{"formula": "Co3W2Si Laves phase", "xc": "PBE", "computed Eg [eV]": 0.0}